Computed values

Sn5C [P3m1] by r2SCAN+rVV10 -> volume per atom 28.4 Å^3/atom
TaPd [P4/nmm, #129] by HSE06 -> volume per atom 16.4 Å^3/atom
MgAg2GeSe4 [I-4, #82], [100] axis strained uniaxially by -0.8% by LDA -> volume per atom 24.6 Å^3/atom
Sc2NiAl [Pmm2, #25] by HISS -> volume per atom 17.8 Å^3/atom